Calculated properties

* CrGe (P6/mmm, #191), (101̄0) face, 5.7 Å thick film: r2SCAN (remark: doubtful) E_vac − EF 4.3 eV
* ordered CdSe₀.₅Te₀.₅ (P3m1, #156), neutral vacant Cd site (next to 1 Se and 3 Te), 36-atom supercell, elemental reference states: TM (remark: doubtful: it includes the strain energy of another functional's geometry) defect formation energy 2.4 eV
* LaPdAuAg (R3m): PBEsol density of states within about 0.2 eV of the Fermi energy 0.425 states/eV per atom, Fermi-surface average of vF 5.273 10⁵ m/s, polycrystalline shear modulus in the Voigt-Reuss-Hill approximation 24.29 GPa, polycrystalline Young's modulus (Hill) 66.70 GPa, elastic stiffness coefficient c11 139.0 GPa, elastic stiffness coefficient c12 85.57 GPa
* Pt2CuAl3 (P-4m2), Ni substituting for Pt, 1 in 8: vdW-DF2 density of states within about 0.4 eV of the Fermi energy 0.425 states/eV per atom
* Cs2In2As2O (C2/m): PBEsol direction-averaged hole mass mh (harmonic mean) 0.543 m_e, polycrystalline shear modulus in the Voigt-Reuss-Hill approximation 16.94 GPa, polycrystalline Young's modulus (Hill) 42.00 GPa, Poisson's ratio νH in the Hill approximation 0.239, vL (polycrystal) 3.027 km s⁻¹
* Sc₄Ru₃Fe (I4/mmm, #139), (100) face, 11.2 Å thick film: r²SCAN+rVV10 (remark: doubtful) spin polarisation near the Fermi level -13.50 %
* Sr₂CuO₂Cl₂ (I4/mmm, #139), S atom occupying a Cl lattice site, substituted fraction x = 1/10: PBEsol energy of substitution 2.3 eV
* BiInSb₆Te₁₂ (P1, #1), neutral vacant Te site (site 1 of 12), 40-site supercell: r²SCAN+D4 calculated widest DOS gap near the Fermi level EF 0.249 eV, calculated energy separation between the highest filled and lowest empty states 0.249 eV
* FePt (C2/m, #12), (100) face, 4.3 Å thick film: r2SCAN net spin moment 1.8 μB per atom
* La₂Rh₂Pd (P4/mbm, #127), (100) face, 11.0 Å thick film: SevenNet-l3i5 (machine-learned potential) surface energy γ 0.8 J/m²
* Mg₂PdAu₄Zn (P4/mmm, #123), neutral Zn-on-Mg antisite defect (next to 8 Au and 4 Zn), 32-site supercell: r2SCAN average outward displacement of the defect's nearest neighbors -0.020 angstrom, maximum host-atom displacement Δr_max 0.035 angstrom
* Mn₂Fe (C2/m, #12), (100) face, 4.3 Å thick film: HSE06 calculated Eg 0.0 eV
* TiSiO4 (P-421m), (001) surface, 17.1 Å film: HSE06 valence band maximum below the vacuum level 5.9 eV
* CuGaGe₃ (P3₁21, #152): PET-OMat-S (machine-learned potential) enthalpy of formation 0.1 eV/atom
* ordered HfTaSe₃.₅Te₀.₅ (Pm, #6), neutral Ta self-interstitial, 24-atom supercell, elemental reference states: r²SCAN-L (remark: doubtful: it includes the strain energy of another functional's geometry) defect formation energy 0.4 eV
* Cd₆SnO₈ (Fm3̄m, #225): LDA (remark: doubtful: it includes the strain energy of another functional's geometry) enthalpy of formation -1.4 eV/atom
* MgLa2PtO6 (P21/c): LDA calculated minimum direct band gap 2.141 eV
* La₂YRhPd₂Sn₃ (Amm2, #38), (010) face, 19.6 Å thick film: r²SCAN+SOC density of states within about 0.2 eV of the Fermi energy 0.451 states/eV per atom
* Ta2Co3Au2 (R-3m), (0001) surface, 19.9 Å film: HISS calculated Eg 0.0 eV
* ordered Mg₀.₅Cd₀.₅S (Pna2₁, #33), (100) face, 7.1 Å thick film: r2SCAN electron affinity χ 3.6 eV
* CaAlSi (I41md): SevenNet-0 (machine-learned potential) polycrystalline shear modulus in the Voigt-Reuss-Hill approximation 18.68 GPa, polycrystalline Young's modulus (Hill) 50.04 GPa, elastic stiffness coefficient c11 72.27 GPa, elastic stiffness coefficient c12 31.50 GPa, elastic stiffness coefficient c13 42.45 GPa, elastic stiffness coefficient c33 101.4 GPa
* BaPdGa, (110) film, about 10 Å thick (on the ordered crystal's own axes): PBEsol E_vac − EF 2.4 eV
* In₇NP₆ (Imm2, #44), neutral vacant In site (site 4 of 4), 28-site supercell: HSE06 (remark: doubtful: the moment doesn't fit the electron count, so bands are partly filled on this k-mesh) calculated energy separation between the highest filled and lowest empty states 0.000 eV, total spin moment ms of the cell 1.25 Bohr magnetons, maximum spin magnetic moment on a single atom 0.589 Bohr magnetons
* AgBO2 (I-42d), P substituting for O, 1 in 16: N12 (remark: doubtful: it includes the strain energy of another functional's geometry) energy of substitution 3.4 eV